Relaxed structures from a DFT study of one Ar atom in amorphous MgAl2O4

They can include metastable forms, forms that only their symmetry keeps from distorting, and reference structures, such as a clean host or a free molecule. Many lattices were held, and may come from another functional. Learned potentials proposed many of the starting structures, and made any amorphous part.

A cell of the film with one added Ar (30 Al, 1 Ar, 15 Mg and 60 O atoms), relaxed in r2SCAN+rVV10:
106
Lattice="10.4518 0.0204 -0.0402 0.0217 10.2673 0.183 -0.0397 0.1806 10.4863" pbc="T T T"
O 2.36 0.312 0.194
O 7.056 3.322 0.277
O 1.298 7.843 0.386
Mg 5.031 9.56 0.434
Al 6.479 5.024 0.482
O 3.926 7.965 0.537
Mg 9.928 6.542 0.599
O 8.563 8.115 0.635
Al 0.899 9.541 0.693
Al 8.331 9.957 0.689
Al 8.681 2.995 1.044
O 6.498 6.736 0.978
Ar 0.661 2.187 1.109
Mg 5.477 2.543 1.234
O 9.447 4.639 1.151
O 3.517 2.899 1.33
O 8.449 1.203 1.503
Al 2.539 4.352 1.499
Al 3.068 1.195 1.616
Al 2.614 7.569 1.634
O 4.68 0.61 1.709
O 6.683 9.444 1.675
O 3.234 5.925 2.011
O 5.87 4.543 2.178
Al 6.982 7.791 2.289
O 0.216 9.359 2.318
O 0.212 6.423 2.478
Al 4.848 5.846 2.781
Al 5.985 0.298 2.869
Al 10.16 4.738 2.865
O 6.325 2.116 3.048
O 9.27 3.043 2.982
O 1.536 4.075 2.997
O 2.611 8.629 3.031
O 2.167 1.126 3.103
Al 10.047 7.899 3.125
O 5.479 7.396 3.312
Al 8.546 1.37 3.396
O 8.334 7.631 3.394
Al 5.801 3.591 3.943
Al 1.288 9.819 3.86
O 4.291 4.686 4.043
O 7.478 10.197 4.034
O 10.154 0.711 4.128
Mg 0.796 2.361 4.141
Mg 4.116 8.54 4.295
Al 2.607 4.476 4.428
O 4.972 10.261 4.505
O 0.409 8.335 4.646
Mg 3.488 1.295 4.745
O 10.124 4.811 4.685
O 6.959 4.591 4.799
Mg 7.746 8.507 5.019
O 8.128 1.913 5.202
O 2.426 2.974 5.341
Mg 6.402 0.999 5.361
O 5.097 2.517 5.393
Mg 8.649 3.768 5.422
O 2.169 10.174 5.438
O 2.142 5.798 5.467
Al 9.517 1.012 5.865
O 0.132 2.382 6.105
Al 0.52 5.458 6.096
Al 6.659 5.603 6.194
O 6.699 7.337 6.173
O 3.898 8.144 6.243
Al 10.434 8.36 6.278
O 9.028 9.433 6.3
O 9.889 6.749 6.62
Mg 3.563 6.311 6.692
Al 2.675 9.3 6.833
O 5.081 5.052 6.872
Al 1.602 2.867 7.009
Al 4.921 3.293 6.972
O 8.082 4.958 7.163
Mg 5.55 8.516 7.26
O 6.51 10.255 7.289
O 1.003 4.476 7.516
O 1.232 8.561 7.514
O 9.134 0.963 7.645
O 6.282 2.679 7.924
O 3.407 2.978 7.924
O 3.483 10.312 7.94
Al 8.16 9.773 7.977
Al 8.808 6.406 8.073
O 1.32 1.82 8.528
O 8.255 8.087 8.451
Al 6.105 1.058 8.555
O 3.172 6.582 8.604
Mg 7.608 3.847 8.809
Al 3.037 1.217 8.969
Al 10.081 1.532 8.958
Mg 1.389 7.295 9.02
Mg 3.296 4.614 9.149
O 10.183 6.298 9.196
O 5.704 8.079 9.182
O 7.367 0.177 9.45
Mg 0.25 4.435 9.414
O 7.574 5.834 9.523
O 4.743 1.166 9.643
O 9.326 3.018 9.588
Al 4.434 7.013 9.806
Al 7.296 7.595 9.926
O 4.867 5.303 10.115
O 9.975 10.451 10.274
O 1.836 4.755 10.419

A cell of the film with one added Ar (30 Al, 1 Ar, 15 Mg and 60 O atoms), relaxed in r2SCAN+rVV10:
106
Lattice="10.4518 0.0204 -0.0402 0.0217 10.2673 0.183 -0.0397 0.1806 10.4863" pbc="T T T"
O 2.254 0.434 0.193
O 7.176 3.373 0.383
O 1.279 7.885 0.39
Al 6.435 5.037 0.473
O 3.902 8.001 0.486
Mg 4.993 9.599 0.455
Mg 9.984 6.554 0.586
O 8.509 8.1 0.675
Al 0.881 9.589 0.725
Al 8.315 9.954 0.675
Al 8.892 2.913 1
O 9.879 4.471 0.999
O 6.417 6.769 0.959
Mg 5.47 2.606 1.27
O 3.503 2.915 1.288
O 8.481 1.166 1.5
Al 2.576 4.378 1.452
Al 2.996 1.262 1.596
Al 2.613 7.612 1.608
O 6.641 9.507 1.649
O 4.603 0.632 1.724
O 3.207 5.976 2.008
O 5.668 4.533 2.107
Al 6.984 7.864 2.236
O 0.206 9.373 2.334
O 0.169 6.427 2.49
Al 10.332 4.676 2.806
Ar 8.017 5.306 2.845
Al 4.799 5.885 2.789
Al 5.94 0.347 2.863
O 9.504 2.917 2.857
O 1.628 4.079 2.971
O 2.612 8.67 3.002
O 2.064 1.171 3.053
O 6.23 2.164 3.078
Al 10.045 7.927 3.139
O 5.497 7.417 3.305
Al 8.622 1.312 3.372
O 8.325 7.833 3.388
Al 1.278 9.832 3.857
Al 5.707 3.572 4.043
O 7.437 10.25 4.019
Mg 0.754 2.359 4.106
O 4.289 4.755 4.115
O 10.16 0.653 4.17
Mg 4.106 8.563 4.27
Al 2.602 4.474 4.446
O 4.955 10.276 4.508
O 0.448 8.317 4.649
Mg 3.462 1.306 4.728
O 10.177 4.706 4.674
O 6.884 4.466 4.99
Mg 7.648 8.546 5.027
O 8.153 1.919 5.155
Mg 6.407 1.024 5.337
O 2.394 2.965 5.333
O 5.04 2.491 5.445
O 2.176 10.2 5.422
O 2.127 5.795 5.476
Mg 8.679 3.736 5.567
Al 9.508 0.988 5.867
O 0.088 2.384 6.112
Al 0.523 5.416 6.104
O 6.65 7.315 6.191
O 3.866 8.153 6.197
Al 6.623 5.581 6.308
Al 10.4 8.328 6.257
O 8.99 9.403 6.287
O 9.872 6.707 6.596
Mg 3.56 6.329 6.661
Al 2.646 9.3 6.814
Al 1.572 2.849 6.998
Al 4.927 3.271 7.024
O 5.034 5.035 6.966
O 8.081 4.949 7.245
Mg 5.484 8.547 7.25
O 6.506 10.256 7.266
O 0.997 4.451 7.541
O 1.193 8.572 7.49
O 9.129 0.933 7.642
O 3.405 2.933 7.935
O 6.308 2.674 7.964
Al 8.147 9.746 7.965
O 3.489 10.243 7.965
Al 8.851 6.396 8.102
O 1.326 1.739 8.449
O 8.279 8.068 8.465
Al 6.102 1.035 8.551
O 3.182 6.635 8.566
Al 3.036 1.218 8.937
Al 10.122 1.468 8.944
Mg 7.652 3.818 8.892
Mg 1.411 7.332 9.014
Mg 3.316 4.646 9.052
O 5.718 8.066 9.14
O 10.231 6.307 9.193
O 4.735 1.151 9.631
O 9.407 2.922 9.638
Mg 0.267 4.433 9.576
O 7.637 5.831 9.604
O 7.383 10.417 9.615
Al 4.44 7.03 9.778
Al 7.284 7.59 9.92
O 4.888 5.309 10.029
O 9.952 10.424 10.278
O 1.939 4.802 10.363

A cell of the film with one added Ar (30 Al, 1 Ar, 15 Mg and 60 O atoms), relaxed in r2SCAN+rVV10:
106
Lattice="10.4518 0.0204 -0.0402 0.0217 10.2673 0.183 -0.0397 0.1806 10.4863" pbc="T T T"
O 2.3 0.414 0.214
O 7.188 3.384 0.306
Al 6.414 5.044 0.366
Mg 5.038 9.596 0.433
O 1.3 7.898 0.452
Mg 10.085 6.516 0.616
O 3.962 7.975 0.607
O 8.568 8.155 0.603
Al 8.384 10.05 0.609
Al 0.922 9.609 0.768
Al 8.882 2.951 0.992
O 9.738 4.572 1.035
O 6.534 6.77 0.975
Mg 5.47 2.62 1.244
O 3.469 2.902 1.239
O 8.461 1.186 1.496
Al 2.462 4.307 1.464
Al 3.026 1.251 1.612
O 4.637 0.628 1.728
Al 2.623 7.59 1.662
O 6.662 9.467 1.678
O 5.652 4.538 1.932
O 3.117 5.912 2.012
Al 7.399 7.912 1.969
O 0.223 9.395 2.366
O 0.179 6.42 2.546
O 9.477 2.921 2.819
Al 10.245 4.67 2.839
Al 4.677 5.66 2.78
Al 5.96 0.313 2.869
O 1.529 4.025 2.988
Ar 7.922 5.307 2.959
O 2.616 8.655 3.045
O 2.095 1.175 3.074
O 6.232 2.149 3.081
Al 10.136 7.933 3.194
Al 8.629 1.357 3.373
O 8.391 7.852 3.385
O 4.178 4.37 3.916
Al 1.294 9.88 3.893
O 5.182 6.843 3.968
O 7.473 10.285 4.028
Mg 0.744 2.388 4.147
O 10.164 0.708 4.192
Al 5.679 3.421 4.151
Al 2.531 4.429 4.45
Mg 4.021 8.494 4.393
O 4.983 10.191 4.512
Mg 3.492 1.299 4.738
O 10.051 4.645 4.692
O 0.477 8.389 4.695
Mg 7.713 8.606 5.02
O 6.696 4.541 5.074
O 8.15 1.996 5.174
Mg 6.438 0.983 5.362
O 2.425 2.94 5.361
O 1.964 5.785 5.369
O 2.221 10.21 5.445
O 5.066 2.411 5.531
Al 5.855 6.043 5.514
Mg 8.491 3.852 5.676
Al 9.518 1.076 5.899
Al 0.375 5.339 6.143
O 0.182 2.374 6.18
O 6.623 7.46 6.159
O 3.788 8.135 6.317
Al 10.392 8.395 6.288
O 8.995 9.484 6.294
O 9.857 6.779 6.56
O 4.72 5.18 6.664
Mg 3.163 6.371 6.761
Al 2.633 9.365 6.886
Al 1.664 2.869 7.029
Al 4.936 3.427 6.998
Mg 5.447 8.62 7.284
O 6.504 10.325 7.302
O 8.788 4.678 7.424
O 1.154 8.676 7.538
O 1.217 4.534 7.551
O 9.136 0.988 7.679
O 6.317 2.814 7.948
O 3.465 2.977 7.962
Al 8.146 9.797 7.963
O 3.524 10.265 8.029
Al 8.845 6.368 8.05
O 8.259 8.101 8.415
Al 6.131 1.162 8.55
O 1.394 1.779 8.491
O 3.054 6.712 8.668
Mg 7.771 3.811 8.85
Al 3.099 1.28 8.973
Al 10.189 1.494 8.953
Mg 3.186 4.685 9.083
Mg 1.323 7.462 9.059
O 10.201 6.399 9.204
O 5.673 8.151 9.19
O 7.373 0.22 9.432
Mg 0.2 4.483 9.407
O 7.533 5.853 9.427
O 4.79 1.217 9.665
O 9.491 2.902 9.726
Al 4.383 7.079 9.78
Al 7.267 7.591 9.822
O 4.854 5.374 9.937
O 10.012 10.432 10.277
O 1.798 4.759 10.396

A cell of the film with one added Ar (30 Al, 1 Ar, 15 Mg and 60 O atoms), relaxed in r2SCAN+rVV10:
106
Lattice="10.4518 0.0204 -0.0402 0.0217 10.2673 0.183 -0.0397 0.1806 10.4863" pbc="T T T"
O 2.324 0.427 0.193
Mg 5.108 9.481 0.323
O 7.087 3.409 0.351
O 1.324 7.897 0.387
O 8.745 8.169 0.475
Mg 10.105 6.531 0.59
O 3.933 7.921 0.579
Al 8.424 10.089 0.566
Al 6.371 5.013 0.691
Al 0.943 9.597 0.724
Mg 5.503 2.271 0.947
O 6.811 6.712 0.886
Al 8.792 3.038 1.052
O 3.567 2.816 1.216
O 9.354 4.773 1.233
O 8.503 1.237 1.459
Al 2.518 4.21 1.538
O 6.881 9.494 1.522
Al 3.086 1.163 1.621
O 4.659 0.417 1.688
Al 2.578 7.503 1.656
Al 7.653 7.902 1.837
O 3.161 5.844 2.047
O 0.253 9.366 2.342
O 5.908 4.767 2.402
O 0.411 6.418 2.463
Al 6.005 0.265 2.836
O 9.464 2.942 2.849
O 6.261 2.075 2.91
Al 10.172 4.744 2.87
Ar 5.467 7.867 2.893
O 1.467 3.978 3.017
O 2.608 8.598 3.036
O 2.141 1.141 3.073
Al 4.513 5.54 3.102
Al 10.259 7.856 3.175
Al 8.641 1.329 3.328
O 8.507 7.648 3.312
O 4.028 3.981 3.755
Al 5.769 3.432 3.928
Al 1.313 9.858 3.866
Mg 0.746 2.348 4.037
O 7.522 10.187 3.968
O 10.203 0.69 4.167
Al 2.49 4.315 4.505
O 5.004 10.19 4.497
O 9.889 4.856 4.628
O 4.477 6.409 4.63
Mg 3.774 8.6 4.622
Mg 3.566 1.323 4.736
O 0.503 8.385 4.697
O 6.724 4.565 4.934
Mg 7.884 8.511 4.962
O 8.142 1.956 5.095
Mg 6.452 0.933 5.335
O 2.457 2.83 5.436
O 1.895 5.631 5.449
O 2.356 10.081 5.409
O 5.171 2.429 5.475
Mg 8.46 3.853 5.529
Al 5.873 5.913 5.661
Al 9.535 1.12 5.861
O 6.678 7.41 6.026
O 0.144 2.491 6.065
Al 0.243 5.251 6.209
O 9.062 9.522 6.273
Al 0.02 8.416 6.351
O 3.838 8.176 6.535
Mg 3.293 6.306 6.647
O 9.932 6.836 6.588
O 4.87 5.087 6.9
Al 1.629 2.856 7.029
Al 4.972 3.332 7.008
Al 2.692 9.426 6.998
O 8.942 4.671 7.28
Mg 5.609 8.527 7.273
O 6.541 10.292 7.278
O 9.189 1.057 7.645
O 1.215 4.482 7.596
O 1.187 8.76 7.597
O 3.543 0.144 7.884
O 6.384 2.77 7.935
Al 8.216 9.839 7.935
O 3.511 2.957 8.041
Al 8.889 6.372 7.993
O 8.279 8.132 8.339
Al 6.163 1.133 8.513
O 1.364 1.815 8.494
O 3.097 6.593 8.655
Mg 7.757 3.904 8.805
Al 3.106 1.364 9.036
Al 10.159 1.582 8.986
Mg 1.371 7.41 9.011
Mg 3.219 4.643 9.155
O 7.55 5.847 9.151
O 10.228 6.36 9.194
O 5.701 8.12 9.221
Mg 0.26 4.468 9.329
O 7.45 0.262 9.367
O 4.886 1.249 9.726
Al 7.34 7.51 9.732
O 9.463 3.012 9.781
Al 4.398 7.017 9.787
O 10.027 0.24 10.093
O 4.848 5.349 10.2
O 1.765 4.646 10.49

A cell of the film (30 Al, 15 Mg and 60 O atoms), relaxed in r2SCAN+rVV10:
105
Lattice="10.4518 0.0204 -0.0402 0.0217 10.2673 0.183 -0.0397 0.1806 10.4863" pbc="T T T"
O 2.274 0.422 0.201
O 7.112 3.265 0.236
O 1.3 7.888 0.423
Mg 5.042 9.567 0.434
Al 6.552 4.982 0.486
Mg 9.98 6.48 0.618
O 3.948 7.965 0.605
O 8.536 8.111 0.628
Al 8.356 10.019 0.642
Al 0.906 9.584 0.76
Al 8.775 2.97 1.055
O 6.489 6.715 1.053
Mg 5.482 2.506 1.165
O 3.493 2.902 1.242
O 9.161 4.766 1.302
O 8.462 1.166 1.511
Al 2.432 4.285 1.492
Al 3.031 1.233 1.6
O 4.637 0.587 1.728
Al 2.599 7.548 1.655
O 6.675 9.407 1.705
O 3.187 5.872 1.93
Al 7.389 7.827 2.033
O 5.91 4.475 2.133
O 0.197 9.344 2.361
O 0.287 6.389 2.482
Al 4.774 5.686 2.706
O 9.501 2.904 2.833
Al 5.984 0.261 2.874
Al 10.108 4.711 2.881
O 6.327 2.064 3.007
O 1.476 4.036 2.994
O 2.594 8.611 3.043
O 2.095 1.148 3.055
Al 10.16 7.851 3.181
Al 8.625 1.331 3.385
O 8.416 7.618 3.402
O 4.202 4.405 3.835
Al 5.801 3.505 3.898
O 5.217 6.9 3.899
Al 1.287 9.844 3.883
O 7.514 10.208 4.042
Mg 0.766 2.36 4.085
O 10.179 0.682 4.196
Al 2.574 4.437 4.405
Mg 4.011 8.496 4.404
O 4.997 10.188 4.512
Mg 3.533 1.302 4.716
O 9.957 4.783 4.671
O 0.444 8.355 4.699
O 6.842 4.638 4.794
Mg 7.844 8.553 5.024
O 8.171 1.991 5.167
O 2.475 2.946 5.329
O 2.016 5.798 5.336
Mg 6.451 0.992 5.35
O 5.148 2.489 5.391
Al 5.957 6.046 5.38
O 2.274 10.139 5.408
Mg 8.47 3.893 5.624
Al 9.539 1.097 5.913
O 0.222 2.387 6.12
Al 0.404 5.408 6.07
O 6.724 7.416 6.125
O 3.862 8.106 6.364
Al -0.002 8.384 6.364
O 9.064 9.508 6.359
O 4.849 5.176 6.557
O 9.882 6.798 6.603
Mg 3.252 6.306 6.778
Al 4.948 3.421 6.895
Al 2.701 9.348 6.882
Al 1.688 2.893 6.985
Mg 5.572 8.519 7.275
O 6.522 10.3 7.306
O 8.749 4.668 7.429
O 1.204 4.557 7.456
O 1.245 8.62 7.553
O 9.133 1.061 7.715
O 6.292 2.782 7.892
O 3.475 3.023 7.924
Al 8.174 9.822 8.001
O 3.505 10.369 7.98
Al 8.836 6.361 8.057
O 8.247 8.101 8.441
Al 6.102 1.147 8.536
O 1.367 1.881 8.518
O 3.109 6.573 8.719
Mg 7.72 3.798 8.833
Al 3.07 1.31 8.976
Al 10.172 1.544 9.027
Mg 1.364 7.373 9.07
Mg 0.234 4.444 9.198
Mg 3.256 4.593 9.238
O 10.197 6.345 9.222
O 5.673 8.093 9.212
O 7.346 0.216 9.456
O 7.54 5.836 9.474
O 4.77 1.231 9.679
O 9.523 2.981 9.836
Al 4.419 7.003 9.852
Al 7.263 7.566 9.854
O 4.901 5.303 10.122
O 9.985 10.425 10.284
O 1.695 4.658 10.429

A cell of the film with one added Ar (30 Al, 1 Ar, 15 Mg and 60 O atoms), relaxed in r2SCAN+rVV10:
106
Lattice="10.5598 -0.0863 -0.0807 -0.0863 10.4013 -0.0627 -0.0807 -0.0627 10.5396" pbc="T T T"
O 9.005 1.082 -0.038
O 5.908 5.771 0.043
Al 0.281 9.251 -0.004
O 10.47 3.297 0.437
O 1.898 8.717 0.527
Mg 2.762 0.129 0.719
Al 8.954 4.112 0.889
O 0.599 6.121 0.926
O 7.483 3.163 0.996
O 2.685 2.301 1.153
Al 1.897 7.218 1.351
O 5.688 8.703 1.369
O 10.098 9.552 1.487
Al 9.514 0.761 1.607
Mg 5.368 6.771 1.642
Ar 8.341 7.272 1.567
Al 1.085 2.913 1.695
O 3.404 6.398 1.78
O 5.551 1.412 2.314
Al 7.03 2.295 2.432
Al 5.33 10.069 2.403
O 9.339 4.679 2.506
O 3.505 10.218 2.476
O 0.254 1.687 2.581
O 1.639 4.309 2.622
O 8.141 0.901 2.723
Al 0.293 5.616 2.667
Mg 3.834 2.105 2.898
Al 3.245 5.035 2.865
O 4.613 3.994 2.969
O 1.044 7.351 3.012
Mg 10.366 8.892 3.311
O 6.053 6.383 3.455
O 7.161 3.401 3.815
O 6.168 9.663 3.883
Al 5.945 4.656 3.956
O 8.504 8.535 4.041
Al 2.986 9.63 4.071
Al 7.902 10.278 4.159
Mg 8.954 4.267 4.412
O 1.29 9.899 4.382
Mg 0.576 1.398 4.537
Al 7.156 7.448 4.457
O 3.281 7.984 4.545
O 2.544 2.458 4.562
O 2.939 5.448 4.557
O 0.419 5.501 4.556
Al 1.833 6.88 4.569
O 9.54 0.344 5.034
Al 1.594 4.074 5.112
O 4.129 0.247 5.161
O 8.107 6.061 5.178
O -0.008 3.157 5.368
Mg 4.556 6.781 5.502
O 5.667 4.957 5.691
Al 5.62 9.798 5.731
O 6.08 8.023 5.783
O 7.212 0.485 5.867
Al 3.31 1.625 5.998
O 1.091 7.42 6.049
Mg 9.694 6.903 6.104
Mg 0.96 9.437 6.342
O 8.137 3.724 6.419
Mg 6.692 2.331 6.586
Al 8.898 0.04 6.725
O 2.299 4.049 6.742
Al 7.278 5.317 6.69
O 9.623 8.789 6.806
O 1.941 0.861 6.852
Al 9.718 3.034 6.866
O 4.638 2.352 6.961
Mg 4.272 4.386 7.064
O 3.721 6.436 7.287
O 5.02 10.102 7.446
Al 2.096 7.109 7.489
O 9.617 1.436 7.57
O 8.369 6.482 7.718
O 2.239 8.834 7.826
O 10.406 3.848 8.229
O 6.226 5.051 8.196
O 7.969 9.881 8.164
Al 8.602 8.238 8.336
Al 1.6 4.32 8.352
Al 3.825 9.225 8.382
O 6.849 2.02 8.527
O 1.171 6.078 8.471
Al 1.949 0.832 8.595
Al 5.163 1.205 8.766
O 1.857 2.536 9.068
Mg 4.382 6.117 9.242
O 3.501 0.349 9.351
Al 7.659 0.702 9.379
Mg 10.309 2.07 9.397
Al 7.182 6.068 9.395
O 3.093 4.641 9.452
O 7.204 7.827 9.5
O 9.907 7.973 9.489
O 4.46 8.071 9.486
Mg 10.206 5.973 9.565
O 0.854 0.305 9.861
O 4.773 2.555 9.873
Mg 6.354 3.641 9.915
O 6.114 0.088 10.006
O 8.48 5.102 10.092
Al 3.178 3.041 10.159
Al 5.911 8.765 10.194

A cell of the film with one added Ar (30 Al, 1 Ar, 15 Mg and 60 O atoms), relaxed in r2SCAN+rVV10:
106
Lattice="10.5598 -0.0863 -0.0807 -0.0863 10.4013 -0.0627 -0.0807 -0.0627 10.5396" pbc="T T T"
O 8.935 1.09 -0.068
Al 0.303 9.226 -0.01
O 5.832 5.795 0.056
O 10.358 3.308 0.494
O 1.928 8.72 0.545
Mg 2.731 0.171 0.698
Ar 5.141 1.735 0.819
O 0.584 6.131 0.874
O 2.634 2.371 1.036
Al 8.853 4.133 0.982
O 7.402 3.145 1.168
Al 1.926 7.176 1.301
O 5.734 8.817 1.412
O 10.066 9.515 1.442
Al 9.512 0.735 1.557
Al 1.061 2.93 1.663
Mg 5.408 6.834 1.675
O 3.44 6.38 1.763
O 0.273 1.657 2.534
O 9.286 4.817 2.535
O 3.565 10.283 2.46
O 1.639 4.318 2.588
Al 0.3 5.629 2.628
Al 5.384 10.036 2.637
Al 7.122 2.282 2.695
O 8.198 0.843 2.751
Al 3.274 5.004 2.839
O 4.659 3.97 2.984
O 1.091 7.304 2.97
Mg 3.895 2.079 3.061
O 5.728 1.34 3.196
Mg 10.407 8.807 3.227
O 6.153 6.362 3.438
O 8.595 8.461 3.922
O 7.264 3.467 3.977
Al 5.98 4.673 3.989
O 6.28 9.334 3.962
Al 2.983 9.549 4.001
Al 7.99 10.17 4.154
O 1.307 9.879 4.291
O 3.352 7.907 4.44
Mg 0.583 1.385 4.496
Mg 9.025 4.415 4.476
O 2.962 5.391 4.544
Al 1.875 6.836 4.524
Al 7.188 7.479 4.462
O 2.55 2.417 4.559
O 0.456 5.477 4.568
O 4.138 0.092 5.121
O 9.601 0.284 5.065
Al 1.631 4.056 5.142
O 8.169 6.124 5.277
O 0.019 3.14 5.403
Mg 4.556 6.728 5.589
O 5.668 4.951 5.723
O 7.247 0.408 5.821
Al 5.657 9.685 5.755
Al 3.334 1.492 5.916
O 6.115 7.915 5.902
O 1.169 7.506 5.953
Mg 9.835 6.816 6.306
Mg 0.934 9.457 6.268
Mg 6.76 2.339 6.362
O 8.159 3.768 6.457
Al 8.926 -0.007 6.728
O 4.718 2.241 6.744
Al 7.286 5.367 6.729
O 1.942 0.834 6.805
O 2.333 4.05 6.775
O 9.655 8.751 6.841
Al 9.699 3.02 6.882
Mg 4.348 4.253 7.174
O 3.667 6.433 7.363
O 4.973 10.082 7.385
Al 2.063 7.158 7.453
O 9.598 1.417 7.584
O 8.363 6.481 7.837
O 2.216 8.86 7.873
O 7.956 9.849 8.123
O 6.22 5.106 8.212
O 0.887 6.122 8.154
O 10.304 3.856 8.278
Al 1.474 4.394 8.29
O 6.832 2.059 8.434
Al 8.606 8.235 8.384
Al 3.816 9.264 8.418
Al 5.114 1.31 8.461
Al 1.897 0.848 8.556
O 1.742 2.56 8.982
O 4.566 2.956 9.214
O 3.497 0.457 9.28
Al 7.637 0.716 9.277
Mg 4.26 6.146 9.32
Mg 10.261 2.099 9.424
Al 7.132 6.123 9.446
Mg 10.105 5.94 9.537
O 9.933 7.956 9.494
O 4.452 8.114 9.537
O 2.732 4.832 9.595
O 7.247 7.865 9.637
O 6.088 0.078 9.799
Mg 6.358 3.697 9.808
O 0.859 0.309 9.881
Al 3.032 3.159 10.024
O 8.365 5.089 10.171
Al 5.917 8.819 10.224

A cell of the film with one added Ar (30 Al, 1 Ar, 15 Mg and 60 O atoms), relaxed in r2SCAN+rVV10:
106
Lattice="10.5598 -0.0863 -0.0807 -0.0863 10.4013 -0.0627 -0.0807 -0.0627 10.5396" pbc="T T T"
O 8.981 1.203 -0.028
O 5.887 5.756 0.004
O 10.355 3.424 0.375
O 1.833 8.547 0.422
Mg 3.504 9.447 0.395
Al 8.85 4.184 0.941
O 7.402 3.188 1.075
O 0.491 6.068 1.067
O 2.665 3.62 1.173
Ar 2.454 0.962 1.427
Al 1.832 7.13 1.381
O 6.11 8.599 1.359
O 10.127 9.619 1.422
Al 9.544 0.834 1.573
Mg 5.369 6.731 1.621
Al 0.96 3.262 1.689
O 3.37 6.33 1.675
O 5.581 1.246 2.436
O 3.854 9.473 2.398
Al 5.576 9.878 2.437
O 0.204 1.893 2.513
Al 7.02 2.256 2.493
O 9.164 4.818 2.549
Al 3.114 4.833 2.628
O 8.19 0.884 2.757
Al 0.112 5.761 2.838
O 4.609 3.992 3.043
O 1.325 4.357 3.02
O 1.098 7.404 3.053
Mg -0.08 9.02 3.289
Mg 4.142 2.129 3.36
O 6.064 6.401 3.397
O 7.066 3.36 3.891
O 6.381 9.457 3.919
Al 5.91 4.718 3.992
O 8.667 8.441 3.962
Al 3.111 9.529 3.995
O 1.43 9.985 4.228
Al 8.077 10.206 4.162
Mg 0.635 1.483 4.447
Mg 8.864 4.293 4.437
O 2.887 5.48 4.414
Al 7.149 7.499 4.359
O 2.584 2.453 4.582
Al 1.853 6.911 4.636
O 0.196 5.741 4.691
O 3.29 8.005 4.755
O 4.247 0.323 4.961
Al 1.593 4.155 4.978
O 9.695 0.294 5.054
O 7.999 6.053 5.114
O 0 3.223 5.318
Mg 4.553 6.811 5.618
O 5.57 5.018 5.727
Al 5.726 9.741 5.718
O 7.303 0.447 5.835
O 6.144 7.974 5.809
Mg 9.665 6.935 5.881
Al 3.331 1.557 5.986
O 1.103 7.502 6.12
Mg 0.922 9.538 6.237
O 8.124 3.756 6.404
Mg 6.75 2.292 6.599
O 2.342 4.227 6.613
Al 7.266 5.364 6.656
Al 8.936 0.053 6.755
O 1.967 0.881 6.845
Al 9.732 3.103 6.822
O 9.597 8.785 6.754
O 4.665 2.273 6.925
Mg 4.337 4.218 7.163
O 5.039 10.008 7.368
O 9.514 1.53 7.54
O 3.741 7.142 7.488
O 8.42 6.444 7.643
Al 1.937 7.302 7.642
O 2.08 9.034 7.966
O -0.065 3.979 8.238
Al 1.678 4.337 8.231
O 6.217 5.058 8.156
Al 3.872 8.964 8.179
O 8.037 9.879 8.205
Al 8.655 8.19 8.267
O 6.783 2.012 8.544
Al 2.011 0.657 8.618
O 1.336 6.077 8.666
Al 5.137 1.116 8.843
O 3.399 4.579 8.986
O 1.93 2.501 9.117
Mg 4.397 6.224 9.237
O 3.595 0.192 9.311
Al 7.701 0.746 9.361
Mg 10.367 2.089 9.364
Al 7.18 6.029 9.352
O 7.209 7.768 9.354
O 9.914 7.91 9.47
Mg 10.225 5.905 9.615
O 0.664 0.287 9.651
O 4.465 8.204 9.726
O 6.182 0.072 10.03
O 4.734 2.448 10.004
Mg 6.283 3.608 9.968
Al 3.227 3.226 10.103
O 8.448 5.142 10.117
Al 6.106 8.757 10.188
Al 0.201 9.207 10.453
